Computed values

Q: What does DFT (r2SCAN) give for the (010) face of Ni3Pt6InSn2Sb6 (Cmcm)?
A: The adsorption energy of H by r2SCAN is -0.40 eV.

Task: estimate the DFT (r2SCAN) result for CsCa2SmCu8Si6As2 (P4/mmm).
Answer: bulk modulus 68 GPa

Q: What does DFT (r2SCAN) give for Zn3Rh2SnO8 (C2/m)?
A: The net magnetic moment is 0.00 μB/atom.

Task: estimate the DFT (r2SCAN) result for Hf2Ti9AsO24 (P2).
Answer: volume 10.6 Å³/atom